With r2SCAN, we obtain for Cd1 O12 Pd2 Sm4 Zn1 (space group P-1, No. 2) a cell volume per atom of 12.4 Å³/atom. Calculations on As1 Br3 Sr3 (space group Pm-3m, No. 221) with HSE06 yield a calculated bandgap energy of 2.29 eV.